formula, case, theory, remark, "upper-bound log10 k(p→∞) at 200 °C, with k in s⁻¹", "upper-bound log10 k(p→∞) at 300 °C, with k in s⁻¹", "upper-bound log10 k(p→∞) at 400 °C, with k in s⁻¹"
the gas-phase reaction GeCl3(OH) → GeCl3 + OH, -, a collision-limit estimate on ωB97M(2)//PBE0-D3(BJ), not checked against measurements, -28.2, -20.2, -14.6
gas-phase reaction InH2(SiH3) → InH(SiH3) + H, -, a collision-limit estimate on r2SCAN-D4//PBE0-D3(BJ), not checked against measurements, -15.3, -9.9, -6.0
gas-phase reaction Sn(NH2)3(NMe2) → Sn(NH2)3 + NMe2, -, a collision-limit estimate on CCSD(T)//PBE0-D3(BJ), not checked against measurements, -8.7, -3.8, -0.3
gas-phase reaction Al(SiH3)Cl2 → AlCl2 + SiH3, -, a collision-limit estimate on ωB97M(2)//PBE0-D3(BJ), not checked against measurements, -14.1, -8.4, -4.5
gas-phase reaction InMe2(NEtMe) → InMe(NEtMe) + Me, -, a collision-limit estimate on CCSD(T)//PBE0-D3(BJ), not checked against measurements, -11.6, -6.4, -2.8
gas-phase reaction WO2(NMe2)2 → WO2(NMe2) + NMe2, -, a collision-limit estimate on CCSD(T)//PBE0-D3(BJ), not checked against measurements, -20.5, -13.4, -8.5
gas-phase reaction Al(GeH3)Cl2 → AlCl2 + GeH3, -, a collision-limit estimate on CCSD(T)//PBE0-D3(BJ), not checked against measurements, -15.0, -9.4, -5.5
gas-phase reaction TaMeF4 → TaMeF3 + F, -, a collision-limit estimate on CCSD(T)//PBE0-D3(BJ), not checked against measurements, -48.1, -36.6, -28.5
gas-phase reaction V(O)H3 → V(O)H2 + H, -, a collision-limit estimate on ωB97M-V//PBE0-D3(BJ), not checked against measurements, -5.0, -1.1, 1.6
gas-phase reaction [GaCl2(OH)]2 → 2 GaCl2(OH), -, a collision-limit estimate on ωB97M-V//PBE0-D3(BJ), not checked against measurements, -1.9, 2.0, 4.7
gas-phase reaction InBr3(thf) → InBr3 + THF, thf: tetrahydrofuran, a collision-limit estimate on ωB97M(2)//PBE0-D3(BJ), not checked against measurements, 6.3, 8.4, 9.8
the gas-phase reaction Ru(acac)2(CO)2 → Ru(acac)2(CO) + CO, acac: acetylacetonato, a collision-limit estimate on CCSD(T)//PBE0-D3(BJ), not checked against measurements, -0.3, 2.9, 5.1